compound  space group  system  theory  remark  result
GeSi2O6  C222  -1.5% biaxial strain in the (001) plane, other dimensions held  DFT (PBEsol)  -  ΔE vs. the undeformed cell 5.639 meV/atom; direction-averaged in-plane stress σ<sub>ip</sub> (positive for tension) -3.773 GPa
Tc2Al  I4/mmm  -2.25% uniaxial strain along [001], other dimensions held  DFT (PBEsol)  without LO-TO splitting  highest optical phonon frequency at Γ 364 cm⁻¹
ordered Ge<sub>0.5</sub>Si<sub>0.5</sub>O<sub>2</sub>  P2<sub>1</sub>  at 4 GPa  DFT (PBEsol)  doubtful  hole effective mass (harmonic mean over directions) 3.089 m₀
strontium magnesium selenide SrMgSe<sub>2</sub>  R-3m  -1.5% biaxial strain in the (0001) plane  DFT (PBEsol)  -  computed bandgap energy 2.14 eV